DFT results

180° domain wall on (100) in polar orthorhombic (Pca21) ZrO2, tetragonal arrangement kept, polar layers translated by half a lattice period, biaxial strain +1% across the polar direction; r2SCAN+rVV10 (remark: not checked against measurements); γ_DW: 321.4 mJ/m²; DW motion barrier for a uniform one-step displacement of the whole wall, O confined to its cation tetrahedron: 3.7 mJ/m²; threshold field E_th for barrierless rigid DW displacement at 0 K, O ions remaining in their cation tetrahedra: 0.41 MV/cm; ΔP across the domain wall with O confined to its cation tetrahedron: 99.8 μC cm⁻²; domain-wall expansion (wall-normal): 18 pm
the 180° domain wall on (100) in polar orthorhombic (Pca21) HfO2, with the tetragonal pattern kept and the polar layers in register, strained across the polar axis by +1.5% along a and 0% along b; HSE06 on r2SCAN+rVV10 geometries (remark: not checked against measurements); γ_DW: 211.1 mJ/m²; DW motion barrier for a uniform one-step displacement of the whole wall, O confined to its cation tetrahedron: 126.7 mJ/m²
180° domain wall on (110) in polar orthorhombic (Pca21) Hf0.5Zr0.5O2, with the tetragonal pattern reversed and the polar layers in register, cations ordered in planes that alternate along a; HSE06 on r2SCAN+rVV10 geometries (remark: not checked against measurements); γ_DW: 190.1 mJ/m²; domain-wall migration barrier for a one-step move of the whole wall, oxygen crossing the cation plane: 59.9 mJ/m²
(21-30)-plane 180° domain wall of wz-AlN, IDB*-type boundary kinked every 2½ cells, advancing by displacement of its kinks, biaxially strained by +4% in the plane normal to the polar axis; PBEsol (remark: not checked against measurements); γ_DW: 227.9 mJ/m²; Peierls energy barrier for one-step translation of the whole domain wall: 112.4 mJ/m²; polarization jump across the domain wall: 227.6 μC cm⁻²
(31-40)-plane 180° domain wall of wz-GaP, IDB*-type boundary kinked every 3½ cells, advancing by displacement of its kinks, biaxially strained by -3% in the plane normal to the polar axis; LDA on r2SCAN+rVV10 geometries (remark: not checked against measurements); γ_DW: 347.2 mJ/m²; Peierls energy barrier for one-step translation of the whole domain wall: 170.5 mJ/m²
(31-40)-plane 180° domain wall of wz-ZnO, IDB*-type boundary kinked every 3½ cells, advancing by displacement of its kinks, biaxially strained by +5% in the plane normal to the polar axis; HSE06 on r2SCAN+rVV10 geometries (remark: not checked against measurements); γ_DW: 115.6 mJ/m²; Peierls energy barrier for one-step translation of the whole domain wall: 27.4 mJ/m²
(21-30)-plane 180° domain wall of wz-GaN, IDB*-type boundary kinked every 2½ cells, advancing by displacement of its kinks, biaxially strained by +3% in the plane normal to the polar axis; LDA on r2SCAN+rVV10 geometries (remark: not checked against measurements); γ_DW: 327.3 mJ/m²; Peierls energy barrier for one-step translation of the whole domain wall: 170.1 mJ/m²
(21-30)-plane 180° domain wall of wz-ZnS, IDB*-type boundary kinked every 2½ cells, advancing by displacement of its kinks, biaxially strained by +4% in the plane normal to the polar axis; LDA on r2SCAN+rVV10 geometries (remark: not checked against measurements); γ_DW: 143.2 mJ/m²; Peierls energy barrier for one-step translation of the whole domain wall: 75.7 mJ/m²
(31-40)-plane 180° domain wall of wz-BN, IDB*-type boundary kinked every 3½ cells, advancing by displacement of its kinks, biaxially strained by +2% in the plane normal to the polar axis; r2SCAN+rVV10 (remark: not checked against measurements); γ_DW: 842.2 mJ/m²; Peierls energy barrier for one-step translation of the whole domain wall: 450.8 mJ/m²; critical field for barrierless motion of the entire domain wall at 0 K: 68 MV/cm; polarization jump across the domain wall: 414.2 μC cm⁻²
(11-20)-plane 180° domain wall of wz-MgSe, inversion domain boundary of armchair type, +3% equibiaxial strain ⊥ c; PBEsol (remark: not checked against measurements); γ_DW: 62 mJ/m²; Peierls energy barrier for one-step translation of the whole domain wall: 57.3 mJ/m²; polarization jump across the domain wall: 87.7 μC cm⁻²
(10-10)-plane 180° domain wall of wz-CdSe, IDB* boundary on {10-10}, +3% equibiaxial strain ⊥ c; r2SCAN+rVV10 (remark: not checked against measurements); γ_DW: 80 mJ/m²; Peierls energy barrier for one-step translation of the whole domain wall: 128.1 mJ/m²; polarization jump across the domain wall: 88.8 μC cm⁻²
t-PbTiO3, 180° domain wall, (100) wall plane, with a and b clamped to SrTiO3; HSE06 on r2SCAN+rVV10 geometries (remark: not checked against measurements); γ_DW: 201.2 mJ/m²